HSE gives Pt5Pb (Cmmm) a DOS near EF (about ±0.4 eV) of 0.598 states/eV per atom.

GGA-PBEsol gives Ni₃Bi (Pm-3m) a DOS near EF (about ±0.4 eV) of 0.839 states/eV per atom.

TM gives ZrMnCoPb (F-43m) (remark: not the ground state) a DOS near EF (about ±0.4 eV) of 1.030 states/eV per atom, a degree of spin polarisation around EF of -65.10 % and a largest atomic spin magnetic moment of 3.225 μ_B.

WC gives CoNiInSb (Pmn21) a DOS near EF (about ±0.4 eV) of 0.707 states/eV per atom.

revTPSS predicts that HfMn₂P₂ (I4/mmm) has a DOS near EF (about ±0.4 eV) of 0.721 states/eV per atom.

DFT-LDA predicts that Nb₂SiC (P6₃/mmc) has a DOS near EF (about ±0.4 eV) of 0.383 states/eV per atom.

r²SCAN predicts that Cu3Au-type TiIr₃ has a DOS near EF (about ±0.4 eV) of 0.693 states/eV per atom.

GGA-PBEsol gives MoWAl10 (P312) (1 + 1 superlattice) a DOS near EF (about ±0.4 eV) of 0.191 states/eV per atom, a Hill shear modulus of 101.9 GPa, an aggregate Young's modulus Y (VRH) of 242.4 GPa, a highest zone-center phonon frequency of the computed cell of 410.3 cm⁻¹, a VRH Poisson's ratio of 0.190 and an isotropic aggregate VP of 7.278 km s⁻¹.